Simulation summary

At the GGA-PBEsol level, Ti₅Co₂ (space group C2/c) (remark: doubtful: the average over energy may be far from the value at the Fermi level itself, and can even change the other way) shows a DOS near E_F (about ±0.4 eV) of 1.101 states/eV per atom.
According to PET-OMat-S (machine-learned potential), HfFePd₆ (space group P4/mmm) ((001) in-plane biaxial strain of -0.8%) has an atomic volume of 15 Å^3/atom.
According to LDA, CrFe2Ru (space group I4/mmm) has a total magnetic moment per atom of 0.1 μB per atom.
At the GGA-PBEsol level, Sr₂CdGeN (space group P2₁/m) (-3% (001) biaxial strain, out-of-plane dimension fixed) shows a calculated energy band gap of 0.0 eV.
At the GGA-PBEsol level, TaW₃NiSi₇ (space group Pmm2) shows a ρ_calc of 9.124 g cm⁻³, a mean nearest-neighbour (NN) spacing of 2.473 Å, an a of 3.115 Å, a lattice constant b of 8.711 Å, a c-axis length of 6.624 Å and a mean Ta-site bond distance (CN = 8) of 2.647 Å.
According to GGA-PBEsol, Co₂CuPtTi₂Si₆ (space group Pm) (remark: doubtful: the cell's symmetry or starting geometry may have kept it from a lower structure) has a heat of formation of -0.3 eV atom⁻¹.
At the r²SCAN level, In₂B₂P₃As (space group P3m1) shows a ρ_calc of 4.822 g cm⁻³, a mean nearest-neighbour (NN) spacing of 2.229 Å, an a of 3.105 Å, a c-axis length of 17.29 Å and a mean In-site bond distance (CN = 4) of 3.010 Å.
According to GGA-PBEsol, Hf₄Zr₂InBi₂ (space group Amm2) has a heat of formation of -0.2 eV atom⁻¹.